Calculated properties

[DFT (PBEsol)] CsKAgSb in Ama2, (110) surface, 5.1 Å film: surface energy σ = 0.35 J m-2
[DFT-LDA] Li₂CN₂ in I4/mmm, (100) surface, 7.3 Å film (remark: doubtful: it includes the strain energy of another functional's geometry): surface energy σ = 0.47 J m-2
[GAM] Ag₁₂Zn₃Ga in P4/mmm, neutral C interstitial, 32-atom cell (remark: doubtful): electronic density of states near the Fermi level (within about 0.4 eV) = 0.256 states/eV per atom
[hybrid DFT (HSE06)] LaPdGeP in P4/nmm, neutral P vacancy defect, 32-atom cell, from the pure elements (remark: doubtful: it includes the strain energy of another functional's geometry): defect formation energy = 1.51 eV